WC gives Sr2AlIn3S8 (Pm) (remark: doubtful: it includes the strain energy of another functional's geometry) a ΔE_mix vs. Cccm SrIn2S4 and Cccm SrAl2S4 of 6.877 meV atom⁻¹.
PBE+D3(BJ) gives SrAlInS4 (Ama2) (remark: doubtful: it includes the strain energy of another functional's geometry) a ΔE_mix vs. Cccm SrIn2S4 and Cccm SrAl2S4 of 6.282 meV atom⁻¹.